Calculated properties

Formula, Symmetry, Case, Functional, Result, experimental value
Ba2AuSbSe4, Pmmm, -, r2SCAN, calculated density 5.956 g/cm^3; average nearest-neighbour interatomic distance 2.966 Å; unit-cell parameter a 4.430 Å; lattice constant b 5.957 Å; unit cell dimension c 9.606 Å; average of the 6 shortest interatomic distances from the Se site 3.189 Å, -
SnGeSe4, Cmmm, -, PBE, calculated density 5.271 g/cm^3; average nearest-neighbour interatomic distance 2.629 Å; unit-cell parameter a 8.994 Å; lattice constant b 9.046 Å; unit cell dimension c 3.929 Å; average of the 3 shortest interatomic distances from the Se site 2.674 Å, -
PtIr, P-3m1, -, PBEsol, calculated density 21.96 g/cm^3; average nearest-neighbour interatomic distance 2.694 Å; unit-cell parameter a 2.727 Å; unit cell dimension c 9.093 Å; average of the 12 shortest interatomic distances from the Pt site 2.770 Å, -
Hf2ZrV2O10, R3m, -, PBEsol, calculated density 7.966 g/cm^3; average nearest-neighbour interatomic distance 2.066 Å; unit-cell parameter a 3.486 Å; unit cell dimension c 42.18 Å; average of the 8 shortest interatomic distances from the V site 2.066 Å, -
SnWO5, I4mm, -, PBEsol, calculated density 4.856 g/cm^3; average nearest-neighbour interatomic distance 1.860 Å; unit-cell parameter a 5.300 Å; unit cell dimension c 9.315 Å; average of the 5 shortest interatomic distances from the Sn site 1.988 Å, -
Cd4SeTe3, C2/m, -, r2SCAN, calculated density 7.006 g/cm^3; average nearest-neighbour interatomic distance 2.925 Å; unit-cell parameter a 14.12 Å; lattice constant b 4.220 Å; unit cell dimension c 7.366 Å; angle β between the conventional lattice vectors a and c 100.1 °, -
InScO3, C2/m, -, PBEsol, calculated density 5.476 g/cm^3; average nearest-neighbour interatomic distance 2.050 Å; unit-cell parameter a 11.96 Å; lattice constant b 3.213 Å; unit cell dimension c 6.823 Å; angle β between the conventional lattice vectors a and c 106.0 °, -
GaAs, P6_3/mmc, -, PBEsol, calculated density 6.329 g/cm^3; average nearest-neighbour interatomic distance 2.669 Å; unit-cell parameter a 3.702 Å; unit cell dimension c 6.395 Å; closest interatomic contact involving gallium 2.669 Å, GaAs (F-43m): density = 5.32 g/cm³ (semi-insulating)
LaYP2, P4/mmm, -, r2SCAN, calculated density 4.718 g/cm^3; average nearest-neighbour interatomic distance 2.939 Å; unit-cell parameter a 4.165 Å; unit cell dimension c 5.878 Å; average of the 6 shortest interatomic distances from the P site 2.943 Å, -
InGa2N3, P3m1, -, PBEsol, calculated density 6.454 g/cm^3; average nearest-neighbour interatomic distance 1.968 Å; unit-cell parameter a 3.290 Å; unit cell dimension c 8.130 Å; average of the 4 shortest interatomic distances from the N site 2.023 Å, -
ZB InP, -, +2% (001) biaxial strain, PBE, calculated density 4.481 g/cm^3; average nearest-neighbour interatomic distance 2.599 Å; shortest P–neighbor distance in the first coordination shell 2.599 Å; maximum first-shell bond length around phosphorus 2.599 Å; lattice strain perpendicular to the (001) planes -2.136 %, "unstrained InP (zincblende, F-43m): density = 4810 kg/m³, or 4.81 g/cm³ (298 K)"
NbNi, R-3m, -, PBEsol, calculated density 8.882 g/cm^3; average nearest-neighbour interatomic distance 2.692 Å; unit-cell parameter a 2.741 Å; unit cell dimension c 13.06 Å; average of the 12 shortest interatomic distances from the Nb site 2.717 Å, -
Y2Ga3N5, R-3m, -, PBEsol, calculated density 6.689 g/cm^3; average nearest-neighbour interatomic distance 2.220 Å; unit-cell parameter a 3.220 Å; unit cell dimension c 37.91 Å; average of the 6 shortest interatomic distances from the Ga site 2.197 Å, -
ScSbSeTe2, C2/m, -, PBE+D3(BJ), calculated density 5.864 g/cm^3; average nearest-neighbour interatomic distance 2.844 Å; unit-cell parameter a 19.83 Å; lattice constant b 4.046 Å; unit cell dimension c 7.117 Å; angle β between the conventional lattice vectors a and c 96.50 °, -
Sr2PbNbO6, Fm-3m, -, r2SCAN, calculated density 6.303 g/cm^3; average nearest-neighbour interatomic distance 2.202 Å; unit-cell parameter a 8.444 Å; average of the 6 shortest interatomic distances from the Nb site 1.970 Å, -
Fe2Pt3, R-3m, spins ferromagnetic, LDA, calculated density 17.91 g/cm^3, -